First-principles data

## interstitial O in non-crystalline Ga-Zn oxide of metal ratio Ga:Zn = 1:2, charge -2, as an oxide ion, with O bonded to Zn at 1.92 Å, Zn at 1.92 Å, Zn at 1.95 Å, Zn at 2.09 Å
r2SCAN results
remark: a learned potential made the glass
maximum harmonic wavenumber ν̃_max of the defect atoms, host held fixed: 544 cm⁻¹
Bader charge of that O: -1.29 e

## substitutional chlorine impurity (Cl_O) in an amorphous oxide of In and Zn in the atomic ratio 1:5, charge +1, as a chloride ion, with Cl bonded to Zn at 2.30 Å, Zn at 2.42 Å, Zn at 2.42 Å, Zn at 2.79 Å, Zn at 2.79 Å
r2SCAN results
remark: a learned potential made the glass
maximum harmonic wavenumber ν̃_max of the defect atoms, host held fixed: 284 cm⁻¹
Bader charge of that Cl: -0.66 e

## interstitial F in non-crystalline Ga-Zn oxide of metal ratio Ga:Zn = 1:1, q = -1, Zn–F–Zn bridging fluoride, bond lengths 1.94 and 1.99 Å
r2SCAN results
remark: a learned potential made the glass
maximum harmonic wavenumber ν̃_max of the defect atoms, host held fixed: 459 cm⁻¹
Bader charge of that F: -0.80 e

## Cl interstitial in amorphous In-Ga-Zn-O (In:Ga:Zn = 4:2:3), charge -1, as a chloride ion, with Cl bonded to Zn at 2.62 Å, In at 2.71 Å, Zn at 2.78 Å, In at 2.82 Å, In at 2.82 Å
r2SCAN results
remark: a learned potential made the glass
maximum harmonic wavenumber ν̃_max of the defect atoms, host held fixed: 254 cm⁻¹
Bader charge of that Cl: -0.70 e

## Cl on O's site in amorphous Ga-Zn oxide (Ga:Zn = 5:1), charge +1, as a chloride ion, with Cl bonded to Ga at 2.28 Å, Ga at 2.53 Å
r2SCAN results
remark: a learned potential made the glass
maximum harmonic wavenumber ν̃_max of the defect atoms, host held fixed: 312 cm⁻¹
Bader charge of that Cl: -0.62 e

## N on O's site in amorphous In-Ga-Zn oxide (In:Ga:Zn = 1:4:1), charge -1, as a nitride ion, with N bonded to Ga at 1.89 Å, Ga at 1.90 Å, Ga at 1.91 Å
r2SCAN results
remark: a learned potential made the glass
maximum harmonic wavenumber ν̃_max of the defect atoms, host held fixed: 711 cm⁻¹
Bader charge of that N: -1.63 e

## single Cl-for-O substitution in amorphous-phase Ga2O3, charge +1, as a chloride ion, with Cl bonded to Ga at 2.33 Å, Ga at 2.41 Å, Ga at 2.51 Å
r2SCAN results
remark: a learned potential made the glass
maximum harmonic wavenumber ν̃_max of the defect atoms, host held fixed: 326 cm⁻¹
Bader charge of that Cl: -0.64 e

## interstitial Cl in amorphous In-Ga oxide (In:Ga = 3:1), charge -1, as a chloride ion, with Cl bonded to In at 2.56 Å, In at 2.60 Å
r2SCAN results
remark: a learned potential made the glass
maximum harmonic wavenumber ν̃_max of the defect atoms, host held fixed: 276 cm⁻¹
Bader charge of that Cl: -0.68 e

## F_O in amorphous In-Ga-Zn-O (In:Ga:Zn = 1:3:2), Q = +1, fluoride ion, CN = 2, F–Ga/F–In distances 1.93/2.20 Å
r2SCAN results
remark: a learned potential made the glass
maximum harmonic wavenumber ν̃_max of the defect atoms, host held fixed: 403 cm⁻¹
Bader charge of that F: -0.79 e

## interstitial F in non-crystalline In-Zn oxide of metal ratio In:Zn = 1:3, q = -1, Zn–F–Zn bridging fluoride, bond lengths 1.96 and 2.05 Å
r2SCAN results
remark: a learned potential made the glass
maximum harmonic wavenumber ν̃_max of the defect atoms, host held fixed: 410 cm⁻¹